Simulation summary

formula	space group	theory	shear modulus [GPa]	Young's modulus [GPa]
CaGa2O4	Pnma	r2SCAN meta-GGA	59	153
IrAlSi6	R-3	r2SCAN meta-GGA	104	248
K3CuMg2Si2O8	Pca21	r2SCAN+rVV10	29	76
BiMgCdAlTe2	P3m1	r2SCAN+rVV10	17	44
NaSc2ZrO2N2	R-3m	DFT (PBEsol)	105	257
VSbO4 (vanadium antimonate)	I4_1md	r2SCAN+U	109	281
CaCoGe	P4/nmm	r2SCAN meta-GGA	44	108
Mn3Te	P-1	r2SCAN meta-GGA	19	51